Formula	Case	Functional	Remark	Defect-induced band shift relative to the Fermi level in cation plane 1 [eV]	Defect-induced band shift relative to the Fermi level in cation plane 2 [eV]	Defect-induced band shift relative to the Fermi level in cation plane 3 [eV]	Defect-induced band shift relative to the Fermi level in cation plane 4 [eV]	Defect-induced band shift relative to the Fermi level in cation plane 5 [eV]	Defect-induced band shift relative to the Fermi level in cation plane 6 [eV]
TiN/o-Hf0.5Zr0.5O2/TiN stack in short circuit ((001)-oriented Pca2_1 film, Ti-terminated (111) electrodes)	8 cation planes thick, ordered alloy, rock-salt TiN strained to fit the film, abrupt single-domain model, polarization counted from cubic fluorite, polarized from bottom to top, with one O vacancy between cation planes 4 and 5 from the bottom, on a site that is fourfold in the bulk, one per 79 Å², neutral cell, planes counted from the interface that the polarization points away from	r2SCAN+rVV10	not checked against measurements; the film became distorted at an interface	0.00	-0.01	-0.01	0.07	0.07	-0.02
metal-ferroelectric-metal stack of (001)-oriented Pca2_1 Hf0.5Zr0.5O2 and Si-terminated MoSi2(001) at zero bias	8 cation planes thick, ordered alloy, tetragonal MoSi2 strained to fit the film, abrupt single-domain model, polarization counted from cubic fluorite, polarized from bottom to top, with one O vacancy in the outermost layer at the bottom interface, one per 53 Å², neutral cell, planes counted from the interface that the polarization points away from	r2SCAN+rVV10	not checked against measurements	-0.13	-0.15	-0.13	-0.11	-0.08	-0.05
Ru/o-Hf0.5Zr0.5O2/Ru stack in short circuit ((111)-oriented Pca2_1 film, (0001)-oriented metal)	6 cation planes thick, ordered alloy, hcp Ru strained to fit the film, abrupt single-domain model, polarization counted from cubic fluorite, polarized from bottom to top, with one added O atom in the bottom electrode, one per 45 Å², neutral cell, planes counted from the interface that the polarization points away from	r2SCAN+rVV10	not checked against measurements	0.06	0.09	0.07	0.06	0.03	0.01
Mo/o-Hf0.5Zr0.5O2/Mo stack in short circuit ((001)-oriented Pca2_1 film, (110)-oriented metal)	8 cation planes thick, ordered alloy, bcc Mo strained to fit the film, abrupt single-domain model, polarization counted from cubic fluorite, polarized from bottom to top, with one O vacancy between cation planes 5 and 6 from the bottom, on a site that is fourfold in the bulk, one per 79 Å², neutral cell, planes counted from the interface that the polarization points away from	r2SCAN+rVV10	not checked against measurements	0.00	0.00	0.00	0.00	0.09	0.11
RuO2/o-Hf0.5Zr0.5O2/RuO2 stack in short circuit ((001)-oriented Pca2_1 film, O-terminated (100) electrodes)	8 cation planes thick, ordered alloy, rutile RuO2 strained to fit the film, abrupt single-domain model, polarization counted from cubic fluorite, polarized from bottom to top, with one O moved from the film's outermost layer into the electrode at the top interface, one per 79 Å², neutral cell, planes counted from the interface that the polarization points away from	r2SCAN+rVV10	not checked against measurements; the moved atom left the layer that it was put in; the defect is spread over several sites; the film became distorted at an interface	-0.05	-0.05	-0.05	-0.09	-0.13	-0.19
parallel-plate capacitor of wurtzite-type AlN(0001) with both Al(111) plates grounded	8 cation planes thick, fcc Al strained to fit the film, abrupt single-domain model, polarized from bottom to top, with one N moved from the film's outermost layer into the electrode at the bottom interface, one per 58 Å², neutral cell, planes counted from the interface that the polarization points away from	r2SCAN+rVV10	not checked against measurements; an electrode reconstructed	-0.44	-0.21	-0.17	-0.13	-0.10	-0.07
TaN/o-Hf0.5Zr0.5O2/TaN stack in short circuit ((001)-oriented Pca2_1 film, Ta-terminated (111) electrodes)	8 cation planes thick, ordered alloy, rock-salt TaN strained to fit the film, abrupt single-domain model, polarization counted from cubic fluorite, polarized from bottom to top, with one O vacancy in the outermost layer at the top interface, one per 79 Å², neutral cell, planes counted from the interface that the polarization points away from	r2SCAN+rVV10	not checked against measurements; an electrode reconstructed	0.00	-0.01	-0.02	-0.03	-0.04	-0.05
metal-ferroelectric-metal stack of (001)-oriented Pca2_1 Hf0.5Zr0.5O2 and Co-terminated CoSi2(001) at zero bias	8 cation planes thick, ordered alloy, fluorite-type CoSi2 strained to fit the film, abrupt single-domain model, polarization counted from cubic fluorite, polarized from bottom to top, with one O moved from the film's outermost layer into the electrode at the top interface, one per 53 Å², neutral cell, planes counted from the interface that the polarization points away from	r2SCAN+rVV10	not checked against measurements; the electrode is strained by up to 5.1%	-0.08	-0.12	-0.16	-0.19	-0.22	-0.24